DFT results

Calculations on MoOCl₄/Si(100)-p(2×2), clean surface with buckled dimers (coverage 0.85 per nm², reacted: split into MoOCl2 (on Si) and 2 × Cl (on Si), 2 Mo-Cl bonds opened) with RPBE-D3//r²SCAN+rVV10 (remark: the same calculation in r2SCAN+rVV10 missed its lab check; other products may be lower) yield a reactive adsorption energy E_ads vs. gas-phase adsorbate (more negative = stronger binding) of -4.64 eV.

With HSE06, we obtain for interstitial iron in alpha-Al₂O₃ (charge +1, spin 3/2, about Ci symmetry, nucleus: Al with 6 O at 1.84 to 1.97 Å, 3.68 Å from the atom with the most spin, mean of 2 alike) (remark: the sign means little, as η is near 1) an aluminum-27 nuclear quadrupole coupling eQV_zz/h of -2.36 MHz and an EFG asymmetry parameter η of 0.96.

With ωB97M-V/SMD//B3LYP-D4, we obtain for B-N bond breaking by HF(aq) plus H₃O⁺(aq) in SiBN modeled as a B(OH)₂-NHSiH₃ cluster (3 further explicit waters, etchant at 1 mol/L, its parts already together, associative path) (remark: this method missed its lab check; the change with temperature is unreliable) an effective activation Gibbs energy at 80 °C (maximum rise above the lowest preceding minimum, reactants included) of 43.7 kJ/mol and a log10 of the per-bond transition state theory rate in s⁻¹ at 80 °C with 1 M preformed etchant complex of 6.4.

Calculations on the reaction SiH2Cl* + H* → SiH2* + HCl(g) (elimination from an adsorbed fragment; the group's Cl leaves with the other site's H, and its Si atom bonds to that site) at neighbouring atoms of two dimers in one row (Ge-SiH2Cl and Ge-H) on otherwise H-covered Si(001) with a (2×1) reconstruction (2.36 nm² cell) with ωB97M-V//r²SCAN+rVV10 with a CCSD(T) cluster correction (remark: not checked against measurements) yield a barrier height with respect to the start of the path of 3.07 eV and a reverse barrier from the adsorbed products of 1.33 eV.